r²SCAN predicts that an O atom (bonded to 1 In and 2 Ga; 2.49 Å from the defect) at interstitial H (charge +1; as a hydroxyl; nearest metals Ga at 2.3 Å, Zn at 2.3 Å, Ga at 2.4 Å, Ga at 2.5 Å and In at 2.8 Å) in amorphous oxide with a metal composition of In:Ga:Zn = 1:4:1 (remark: such values missed their lab check; a learned potential made the glass) has a nuclear quadrupole coupling constant C_Q of ¹⁷O of 5.25 MHz and a η (EFG) of 0.67.